Computed values

| Crystal | Method | Remark | Shortest distance to an Cu atom at the transition state of the lowest-barrier hop [Å] | Adatom z coordinate at the saddle point of the easiest hop, with the clean surface's topmost atom at z = 0 [Å] | Bader partial charge at the lowest-barrier hop's transition state [e] | abs(μ_spin) on the adatom (Hirshfeld, easiest-hop saddle) [μ_B] |
|---|---|---|---|---|---|---|
| a single Co adatom on Cu(100) with Si in a quarter of its top layer | r2SCAN+rVV10 | the added element's arrangement is assumed | 2.31 | 1.81 | 0.21 | 2.18 |